| compound | functional | remark | rate per path of the adatom exchange mechanism with a surface-layer atom at 25 °C [s⁻¹] | rate per path of the adatom exchange mechanism with a surface-layer atom at 100 °C [s⁻¹] | rate per path of the adatom exchange mechanism with a surface-layer atom at 250 °C [s⁻¹] | rate per path of the adatom exchange mechanism with a surface-layer atom at 400 °C [s⁻¹] |
|---|---|---|---|---|---|---|
| a single Pd adatom on Ir(100) | transition-state theory on RPBE with r2SCAN+rVV10's prefactor | the same calculation in r2SCAN+rVV10 missed its lab check on barriers; the prefactor is assumed, and may be tenfold off | 1.4e-10 | 4.2e-06 | 0.54 | 370 |